Task: estimate the r2SCAN result for Zn2SnO4 (P4122) with Ce/(Ce+Zn) = 3.12% (7.7×10²⁰ cm⁻³) (neutral impurity under periodic boundary conditions, site surrounded by 4 O, cell held at the undoped r2SCAN lattice, without spin-orbit coupling) (remark: not checked against measurements; the relaxation didn't fully converge; the Fermi level is uncertain).
Answer: Fermi energy EF above the conduction-band minimum (CBM) 0.937 eV

Q: What does LAK on r²SCAN+rVV10 geometries give for Br_S-doped HfS2 (P-3m1) at 1.04% site fraction, 3.1×10²⁰ Br/cm³ (layered crystal in bulk form, neutral dopant superlattice, r2SCAN+rVV10 cell parameters of the undoped host, SOC excluded) (remark: not checked against measurements)?
A: The rigid-band EF − E_CBM of the pure host at equal electron concentration is 0.072 eV and the DOS at the Fermi level in the rigid-band approximation (undoped host, same electron density) is 7.1e+21 per eV per cm³.